Computed values

NaCl(100)/Cu2WS4(001) heterojunction by r²SCAN+rVV10 with HSE06 band edges => valence offset (film less substrate) -1.24 eV, conduction offset (film less substrate) 3.14 eV
Hf2Te(100)/Ag2SO4(001) stack by r²SCAN+rVV10 (remark: this method failed a lab check: work of separation) => work of separation 1.76 J/m²
CaMoO4(001)/GeAsSe(001) heterojunction by r²SCAN+rVV10 with HSE06 band edges => valence offset (film less substrate) -2.25 eV, conduction offset (film less substrate) 0.29 eV
Re(0001)/wurtzite-type ZnO(10−10) by r²SCAN+rVV10 => spacing 1.41 Å